With B2GP-PLYP-D3(BJ)//ωB97X-D3(BJ), we obtain for the gas-phase dissociative electron attachment e⁻ + ZnEt(NHMe) → ZnEt + NHMe⁻ (remark: not checked against measurements) a 0 K thermochemical threshold energy of 2.81 eV. With B2GP-PLYP-D3(BJ)//ωB97X-D3(BJ), we obtain for the gas-phase dissociative ionization e⁻ + RhCp(C2H4)2 → RhCp(C2H4)⁺ + C2H4 + 2 e⁻ (remark: not checked against measurements) a 0 K thermochemical threshold energy of 8.57 eV. Calculations on an O vacancy with added 2 Cl near the interface of amorphous Al2O3 on amorphous InGaZnO4 (0.6 Å into the amorphous Al2O3 from interface 1) with HISS (remark: one site in one model; not checked against measurements) yield a total binding energy with respect to 2 isolated Cl atoms (positive = stable), with the charge state held at 0 of 7.62 eV. Calculations on an O atom (bonded to 3 In and 1 Ga; 3.71 Å from the defect) at an O vacancy holding one H (charge -1; as H on metal; the missing O was bonded to 2 In and 2 Ga; nearest metals In at 2.0 Å, In at 2.3 Å, Ga at 2.3 Å, Ga at 2.3 Å and In at 2.9 Å) in a-InGaZnO (In:Ga:Zn = 3:2:1) with HSE06 on r²SCAN geometries (remark: such values missed their lab check; a learned potential made the glass; it may ionize in a larger cell; metals trap two of the electrons, and in HSE06 such forms are almost never as stable as charge +1) yield a ¹⁷O QCC (C_Q) of 3.95 MHz. Calculations on tetragonal (P4mm) KNbO<sub>3</sub>(001) sandwiched between NbO<sub>2</sub>-terminated SrNbO<sub>3</sub>(001) electrodes under short-circuit conditions (17 cation planes thick, ending in KO, cubic perovskite SrNbO3 strained to fit the film, abrupt single-domain model, polarity named as it started) with r²SCAN+rVV10 (remark: not checked against measurements; the film lost most of its polarization as it relaxed; sensitive to the k-mesh; carriers spilled into the film in r2SCAN+rVV10, so barriers and fields reflect a pinned band edge, not the interface; rough, as the potential in the film isn't linear) yield an E<sub>⊥</sub> in the film (normal to the film plane, negative if opposing P) of 0.0 MV/cm. With harmonic transition-state theory on RPBE//rev-vdW-DF2, we obtain for the reaction CHCCC* → CHC* + C2* on Al-terminated Al3Ta(110) a base-10 logarithm of the forward reaction rate constant in s⁻¹ at 200 °C of -6.1, a base-10 logarithm of the forward reaction rate constant in s⁻¹ at 300 °C of -2.8, a base-10 logarithm of the forward reaction rate constant in s⁻¹ at 400 °C of -0.4 and a log10 k<sub>b</sub> (s⁻¹ per site, unit coverages) at 300 °C of 0.5. With transition-state theory on rev-vdW-DF2//r²SCAN+rVV10 (no better than guessing on published processes), we obtain for the initial uptake of MoOCl4 after the inhibitor pyridine (100 Pa; a layer with a one-molecule gap in each cell wherever it stays) on clean TiN(100) vs. a-Al<sub>2</sub>O<sub>3</sub> with 7.2 OH/nm² (under 10 Pa of precursor) (remark: this method missed its lab check on sticking probabilities; first steps on ideal surfaces, not a film's selectivity; one patch of a glass that a learned potential made; the slab has a lower form; this approach missed its lab check on selectivity; uptake on TiN(100) may be too high) a log10 of the uptake rate on TiN(100) over that on Al<sub>2</sub>O<sub>3</sub> at 250 °C of 0.0 and a log10 of the uptake rate on TiN(100) over that on Al<sub>2</sub>O<sub>3</sub> at 550 °C of 0.0. Calculations on Ag (Fm-3m) with r²SCAN (remark: not checked against measurements) yield a contribution of open sheets to the total Fermi surface area of 100 %. With rev-vdW-DF2//r²SCAN+rVV10, we obtain for the removal of one surface atom as SiCl4(g) on 4H-SiC(0001), with one H on each top Si atom, after adsorbing 6.1 HCl per nm² (0.98 nm² surface cell) (remark: not checked against measurements; a rebuilt layer, which a real surface needn't reach; an upper bound; on the hexagonally stacked one of this polytype's two terraces) a removal energy at the easiest site found, with any ligands taken from the surface of 1.39 eV. Calculations on the reaction CH2C(O)CHC(CH2)O* + O* → CH2C(O)CHC(CH)O* + OH* on Ru(10-11) with harmonic transition-state theory on RPBE//rev-vdW-DF2 yield a log10(k<sub>f</sub>/s⁻¹) at 200 °C, per site at unit coverages of -5.1, a log10(k<sub>f</sub>/s⁻¹) at 300 °C, per site at unit coverages of -1.9, a log10(k<sub>f</sub>/s⁻¹) at 400 °C, per site at unit coverages of 0.3 and a log10 k<sub>b</sub> (s⁻¹ per site, unit coverages) at 300 °C of 5.4. Calculations on VO<sub>2</sub>Cl(OH)⁻ (aq) (tetrahedral shape, 2S + 1 = 1) with ωB97M-V/SMD//B3LYP-D4 with no outer waters yield a highest occupied MO energy of -10.340 eV, an E<sub>LUMO</sub> (possibly a diffuse state) of 0.336 eV, a Gibbs energy of solvation in a continuum solvent of -248.3 kJ mol⁻¹ and a total dipole moment (COM origin) of 4.02 D. Calculations on interstitial Cl in zinc-blende InP (F-43m) with r²SCAN+rVV10 with HSE06 band edges (remark: a lower state may be missing) yield a (+1/-1) charge transition level above the VBM of 1.01 eV and a (+1/-1) charge transition level below the CBM of 0.40 eV. Calculations on RhCl(CO) on the (211) surface of rhodium with rev-vdW-DF2 yield a net atoms-in-molecules (AIM) charge of the adsorbate of -0.45 e, a work-function difference between the surface with and without the adsorbate, one adsorbate per 1.07 nm² of 0.25 eV and an upper end of the adsorbate's harmonic vibrational spectrum of 1794 cm⁻¹. With LAK on r²SCAN geometries, we obtain for a Zn atom (bonded to 5 O; 2.28 Å from the defect) at interstitial H (charge +1; as a hydroxyl; nearest metals Zn at 2.2 Å, Zn at 2.3 Å, In at 2.7 Å, In at 2.8 Å and Zn at 2.9 Å) in a-In-Zn-O (cation ratio In:Zn = 1:3) (remark: such values missed their lab check; a learned potential made the glass) a ⁶⁷Zn quadrupole coupling C_Q (eQV_zz/h) of 17.9 MHz. With ωB97M-V//ωB97X-D3(BJ), we obtain for the polar dissociation of an isolated BClI<sub>2</sub> molecule to BClI⁺ and I⁻ by electron impact (remark: not checked against measurements) a 0 K thermochemical threshold energy of 7.37 eV. Calculations on Si–N bond cleavage by HF together with H3O⁺ in the silicon nitride cluster model Si(OH)3-NHSi(OH)3 in aqueous solution (associative mechanism, 3 additional explicit waters, preformed etchant complex at 1 mol/L) with ωB97M-V/SMD//B3LYP-D4 (remark: this method missed its lab check; ωB97M-V's Si-N barriers are far below those from measured etch rates) yield a gas-phase electronic term ΔE‡_gas of the Gibbs energy of activation at 25 °C of 0.2 kJ mol⁻¹, a continuum solvation component of the Gibbs free energy barrier at 25 °C of 23.1 kJ mol⁻¹, a ZPE correction to the activation free energy at 25 °C of -3.4 kJ mol⁻¹, a thermal contribution to the activation enthalpy (excluding zero-point energy) at 25 °C of -2.4 kJ mol⁻¹ and an entropy term (-TΔS) of the free energy barrier at 25 °C of 6.2 kJ mol⁻¹. Calculations on V_O near the a-Al<sub>2</sub>O<sub>3</sub>/a-SiO<sub>2</sub> interface (0.1 Å deep in the a-SiO<sub>2</sub> layer measured from interface 2, bonded to 1 Al and 1 Si) with r²SCAN (remark: one site in one model; a metastable level in HSE06; includes a wider rearrangement of the stack; not converged with the cell's size; the same calculation in HSE06 missed its lab check) yield an ε(+1/0) − E<sub>VBM</sub>, a-Al<sub>2</sub>O<sub>3</sub> of 0.69 eV. Calculations on the jump of one solute Pd atom into a neighboring Al vacancy in Al (Fm-3m) (2.83 Å jump with fractional vector 0, 0.5, 0.5) with r²SCAN (remark: not checked against measurements) yield a forward hop barrier of 0.94 eV. Calculations on the reaction SiBr2Cl2* → SiBrCl2* + Br* on Si-terminated C54-TiSi2(111) with harmonic transition-state theory on optB88-vdW//rev-vdW-DF2 (remark: the same calculation in rev-vdW-DF2 missed its lab check on barriers) yield a base-10 logarithm of the forward reaction rate constant in s⁻¹ at 200 °C of 8.0, a base-10 logarithm of the forward reaction rate constant in s⁻¹ at 300 °C of 8.8, a base-10 logarithm of the forward reaction rate constant in s⁻¹ at 400 °C of 9.4, a log10 k<sub>b</sub> (s⁻¹ per site, unit coverages) at 300 °C of 0.6 and a log10 of the reactive sticking coefficient at 300 °C of -3.7. Calculations on Al in an interstitial position (Al<sub>i</sub>) in cubic SrTiO<sub>3</sub> (Pm-3m, #221) with HSE06 yield a closest aluminum–oxygen distance, charge state +3 of 1.77 Å. With CCSD(T)//ωB97X-D3(BJ), we obtain for gaseous C(OH) (name: hydroxocarbon) (remark: not checked against measurements) a first vertical ionization energy of 8.46 eV and an ionization energy (adiabatic) of 7.94 eV. Calculations on the gas-phase ion-pair formation e⁻ + GaMe3(OMe2) → GaMe3⁻ + Me2O⁺ + e⁻ with B2GP-PLYP-D3(BJ)//ωB97X-D3(BJ) (remark: not checked against measurements) yield a 0 K thermochemical threshold energy of 10.57 eV. With HSE06, we obtain for F in an interstitial position (F<sub>i</sub>) in low quartz (SiO<sub>2</sub>) (lowest-energy configuration for each charge state) (remark: the supercell may bias an open shell's anisotropy; it may have changed its form; not checked against measurements) a (0/-1) charge transition level above the VBM at -2% biaxial strain in the (001) plane of 2.034 eV. Calculations on a neutral Si atom on Al's site in clean AlN(11-20) (1.07 nm² cell) with RPBE//r²SCAN+rVV10 (remark: r2SCAN+rVV10 missed its lab check; the reference has a trapped carrier, so it depends on that one's depth) yield a segregation energy from the fifth atomic layer to the top atomic layer (negative if favourable) of -1.37 eV, a segregation energy from the fifth atomic layer to the second atomic layer (negative if favourable) of -0.74 eV and a segregation energy from the fifth atomic layer to the third atomic layer (negative if favourable) of -0.46 eV. Calculations on gaseous PtCl2(CO) (name: carbonyldichloroplatinum) with binary-encounter-Bethe (BEB) theory on Hartree-Fock orbitals with an ωB97M-V threshold (remark: not checked against measurements; Hartree-Fock's electronic state may differ from DFT's) yield a total electron ionization cross section at 100 eV of 13.2 Å², a total electron ionization cross section at 200 eV of 10.7 Å², a total electron ionization cross section at 500 eV of 6.45 Å² and a total electron ionization cross section at 1000 eV of 3.95 Å². With RPBE//rev-vdW-DF2, we obtain for the reaction MoF<sub>6</sub>* + H* → MoF<sub>5</sub>* + HF* on Mo(321) precovered with 10.8 H per nm² (surface cell area 1.11 nm²) (remark: the barrier may be too low, as DFT didn't follow the whole path; only an estimate, as no saddle converged; the clean surface's value is doubtful) a transition-state energy relative to that on the clean surface, both referenced to the gas phase of 2.26 eV. With HISS, we obtain for Si-site B (B<sub>Si</sub>) in β-Si<sub>3</sub>N<sub>4</sub> (overall spin moment 1 μB when the defect charge is 0, 0 μB when it is -1) (remark: such values missed their lab check) a full width at half maximum of the emission band at 0 K for electron capture at charge 0 of 0.72 eV. With transition-state theory on HSE06-D3(BJ)//r²SCAN+rVV10, we obtain for the reaction O-H* + BCl3 → O-BCl2* + HCl (first ligand exchange) on hydroxylated monoclinic ZrO2(-111), with 4.5 bridging OH per nm² (1.33 nm² cell) (remark: r2SCAN+rVV10 missed its lab check on barriers) a log10 k (s⁻¹) for barrier crossing from the adsorbed state, 100 °C of -2.0, a log10 k (s⁻¹) for barrier crossing from the adsorbed state, 200 °C of 1.0, a log10 k (s⁻¹) for barrier crossing from the adsorbed state, 300 °C of 3.0 and a log10 k (s⁻¹) for barrier crossing from the adsorbed state, 400 °C of 4.4. Calculations on the reaction MoOF4 → MoOF3* + F* at a full inhibitor layer of acetic acid (bound by AcOH → C2H3O2* + ½ H2; 7.4 per nm²) on clean W(110) surface (1.48 nm² supercell) with rev-vdW-DF2//r²SCAN+rVV10 (remark: not checked against measurements; an unconfirmed saddle; its electronic state is in doubt; the inhibitors move aside, over an unknown barrier; the top may be a constrained point on the way into the layer) yield an E<sub>TS</sub> relative to the separated reactants of 1.17 eV and a TS energy on the inhibited surface relative to that on the uninhibited surface, each at its best site of 4.67 eV. With B2GP-PLYP-D3(BJ)//ωB97X-D3(BJ), we obtain for the CO<sub>2</sub> + H channel of gas-phase HOCO dissociation (parent molecule: hydroxyformyl radical) (remark: not checked against measurements) a bond dissociation energy at 0 K of -0.15 eV. Calculations on an In atom (bonded to 5 O; 3.85 Å from the defect) at interstitial H (charge -1; as H on metal; nearest metals Ga at 1.7 Å, Zn at 1.7 Å, Zn at 3.4 Å, In at 3.6 Å and Zn at 3.6 Å) in amorphous InGaZnO4 of low density (4.75 g/cm³) with LAK on r²SCAN geometries (remark: such values missed their lab check, which had only other elements; a learned potential made the glass; usually not the lowest form at this charge) yield an indium-115 quadrupolar coupling C_Q of 169 MHz. Calculations on the second transition state in the aqueous cleavage of the Si-O bond of Si(OH)F2-OSiH3 (a cluster model of SiO2) by acid hydrolysis with H3O⁺ (3 further explicit waters, etchant at 1 mol/L, associative path; at this point: H transfer) with B3LYP-D4/C-PCM yield a Si–O distance to the leaving group of 1.796 Å and a modulus of the imaginary frequency ω<sub>i</sub> of 492 cm⁻¹.